clean (110)-oriented GaAs surface, surface Ga atom (bonded to 3 As, and to O of the adsorbate; 0.5 Å below the adsorbate-free surface's top heavy atom) beside reacted H2O2 (split into H2O (on Ga) and O (on As and Ga)), at a coverage of 0.74/nm² / PBEsol ΔSCF on r²SCAN+rVV10 geometries (remark: its lab check passed, but had no case like this; its calibration, in a metal, may not carry over; other products may be lower) / binding energy E$_b$ of the gallium 2p3/2 level with respect to the vacuum level of the surface without adsorbates (calibrated to one measured line) 1121.74 eV